First-principles data

| compound | space group | functional | result |
|---|---|---|---|
| GaAl2Se3Br2 | P-3m1 | r²SCAN+D4 | D_calc 4.00 g/cm3; formation energy with respect to competing phases 11 meV/atom |
| RhZnAl | No. 107 | r²SCAN | D_calc 7.91 g/cm3; formation energy with respect to competing phases 158 meV/atom; cohesive energy (E_coh) 4.12 eV atom⁻¹; density of states at the Fermi level 0.34 per eV per atom |
| KBa3SrBi3 | No. 182 | r²SCAN+rVV10 | D_calc 5.66 g/cm3; formation energy with respect to competing phases 26 meV/atom; cohesive energy (E_coh) 3.20 eV atom⁻¹; density of states at the Fermi level 0.00 per eV per atom |
| RbLi2P | No. 59 | r²SCAN | D_calc 2.31 g/cm3; formation energy with respect to competing phases -13 meV/atom; cohesive energy (E_coh) 2.47 eV atom⁻¹ |